compound  symmetry  case  functional  remark  result
Be$_2$CdZn$_2$S$_5$  R3m, No. 160  +3% biaxial strain in the (11-20) plane, other dimensions held  DFT-PBEsol  -  energy relative to the unstrained structure 18.47 meV per atom; mean biaxial stress (tension positive) 5.095 GPa
MnPd$_5$  P$\bar{6}$2m, No. 189  +4.5% shear strain between [1-100] and [11-20]  PET-OMat-S (machine-learned potential)  not the ground state  energy relative to the unstrained structure 4.354 meV per atom; σ$_{shear}$ 1.687 GPa
TaV$_2$SiC$_4$  P3m1, No. 156  +2% biaxial strain in the (10-10) plane  PET-OMat-S (machine-learned potential)  -  energy relative to the unstrained structure 9.411 meV per atom; mean biaxial stress (tension positive) 6.354 GPa
rhombohedral Sb$_2$Te$_3$  -  -0.8% uniaxial strain along [1-100]  SCAN+rVV10  -  energy relative to the unstrained structure 0.359 meV per atom; longitudinal stress in uniaxial tension (+) or compression (−) -0.437 GPa
body-centered cubic Mo  -  -1% uniaxial strain along [110]  spline MEAM (force field)  -  energy relative to the unstrained structure 1.366 meV per atom; longitudinal stress in uniaxial tension (+) or compression (−) -2.760 GPa
Li2AgBiBr6  R3  +2% biaxial strain in the (0001) plane  DFT-r2SCAN  -  energy relative to the unstrained structure 2.737 meV per atom; mean biaxial stress (tension positive) 0.775 GPa
PdSn2  Fm-3m  +3% uniaxial strain along [001]  DFT (LDA)  doubtful  energy relative to the unstrained structure 3.946 meV per atom
ZnGa$_2$STe$_2$Se  P1, No. 1  -1.6% biaxial strain in the (100) plane  rev-vdW-DF2  -  energy relative to the unstrained structure 3.500 meV per atom; mean biaxial stress (tension positive) -1.202 GPa
Ga$_3$B$_4$P$_7$  I$\bar{4}$m2, No. 119  -1% biaxial strain in the (100) plane  DFT-PBEsol  -  energy relative to the unstrained structure 2.800 meV per atom; mean biaxial stress (tension positive) -3.053 GPa
Cu3AsS4  P-43m  +1% uniaxial strain along [110]  PET-OMat-S (machine-learned potential)  -  energy relative to the unstrained structure 0.377 meV per atom; longitudinal stress in uniaxial tension (+) or compression (−) 0.702 GPa
InB$_3$N$_4$  Cm, No. 8  +1% biaxial strain in the (001) plane, other dimensions held  SevenNet-l3i5 (machine-learned potential)  -  energy relative to the unstrained structure 3.153 meV per atom; mean biaxial stress (tension positive) 5.493 GPa
AlN  F$\bar{4}$3m, No. 216  -1.5% uniaxial strain along [111]  PBEsol+D3(BJ)  -  energy relative to the unstrained structure 3.173 meV per atom; longitudinal stress in uniaxial tension (+) or compression (−) -6.309 GPa
ThSe$_2$Cl$_2$  C2/m, No. 12  +3% biaxial strain in the (001) plane  MACE-MPA-0+D3(BJ) (machine-learned potential)  -  energy relative to the unstrained structure 11.29 meV per atom; mean biaxial stress (tension positive) 2.034 GPa
H$_2$CdO$_2$  Cm, No. 8  +1% biaxial strain in the (001) plane  DFT-r2SCAN  -  energy relative to the unstrained structure 0.383 meV per atom; mean biaxial stress (tension positive) 0.605 GPa
post-perovskite MgSiO$_3$  -  +2% uniaxial strain along [010]  SCAN+rVV10  -  energy relative to the unstrained structure 3.929 meV per atom; longitudinal stress in uniaxial tension (+) or compression (−) 8.258 GPa
Sb4Se3  R-3m  +2% uniaxial strain along [1-100]  r²SCAN+D3(BJ)  -  energy relative to the unstrained structure 2.083 meV per atom; longitudinal stress in uniaxial tension (+) or compression (−) 1.192 GPa
Mg$_4$Se$_3$Te  Cm, No. 8  +1% uniaxial strain along [010]  DFT-PBEsol  -  energy relative to the unstrained structure 0.311 meV per atom; longitudinal stress in uniaxial tension (+) or compression (−) 0.370 GPa
zinc-blende InSb  F-43m  +1.2% uniaxial strain along [001]  PET-OMat-S (machine-learned potential)  -  energy relative to the unstrained structure 0.479 meV per atom; longitudinal stress in uniaxial tension (+) or compression (−) 0.323 GPa
zinc-blende ZnSe  -  +0.75% uniaxial strain along [110]  DFT-r2SCAN  -  energy relative to the unstrained structure 0.324 meV per atom; longitudinal stress in uniaxial tension (+) or compression (−) 0.607 GPa
InAl$_4$PAs$_4$  R3m, No. 160  +1.5% uniaxial strain along [0001], other dimensions held  SevenNet-l3i5 (machine-learned potential)  -  energy relative to the unstrained structure 1.933 meV per atom; longitudinal stress in uniaxial tension (+) or compression (−) 1.687 GPa
BeZnSe$_2$  P3m1, No. 156  -1.5% uniaxial strain along [0001]  WC  -  energy relative to the unstrained structure 2.118 meV per atom; longitudinal stress in uniaxial tension (+) or compression (−) -2.114 GPa
Bi$_4$Te$_3$S$_3$  Pmn2$_1$, No. 31  +1.5% shear strain between [010] and [100]  rVV10  -  energy relative to the unstrained structure 0.017 meV per atom; σ$_{shear}$ 0.013 GPa
SnB$_2$TiS$_6$  R$\bar{3}$, No. 148  +0.5% biaxial strain in the (0001) plane  TM  -  energy relative to the unstrained structure 0.345 meV per atom; mean biaxial stress (tension positive) 0.566 GPa
NaLiCdO2  P3m1  +3% biaxial strain in the (11-20) plane, other dimensions held  r²SCAN+D4  -  energy relative to the unstrained structure 10.54 meV per atom; mean biaxial stress (tension positive) 4.292 GPa